First-principles data

According to rev-vdW-DF2//r²SCAN+rVV10, SiH3Cl adsorbed on dried non-crystalline SiO2 featuring exposed, strained Si sites and free OH groups at an areal density of 1.4 nm⁻² (1.45 nm² periodic slab model) (remark: not checked against measurements; one patch of a glass that a learned potential made; the slab has a lower form) has a non-dissociative adsorption energy (negative if bound) of -0.43 eV.

At the r²SCAN+rVV10 level, the reaction SiH4(g) + H* → SiH3* + H2(g) (exchange with a surface group; the molecule's Si atom gives one of its own H atoms to the leaving group, and takes the surface's) at a surface Si atom on hydrogen-covered 4H-SiC(0001) (0.98 nm² simulation cell) shows a ZPE correction to the adsorption energy of the unreacted adsorbed state of 0.02 eV and a change in the reaction energy on including ZPE, for separated reactants going to separated products of -0.16 eV.

At the GGA-PBEsol level, a random distribution of Ti on the Si sublattice of TiSi2 (titanium disilicide) [Fddd] (9% of Si sites, equivalent to 6.2 per 100 total lattice sites) shows an atomic RMSD from ideal lattice sites of 0.10 Å and a largest principal strain against the perfect crystal at equal volume (in any cell, uncertain by up to 2 points) of 1.4 %.

According to r²SCAN + Boltzmann transport, LuOs2 [P63/mmc] (remark: this method missed its lab check; the mean free path is too short for Boltzmann transport to be reliable) has a phonon-limited electrical resistivity along a at 373 K of 144 μΩ-cm, a ρc(373 K), phonon-limited of 60.8 μΩ-cm and a directionally averaged electron-phonon resistivity at 373 K of 99.0 μΩ-cm.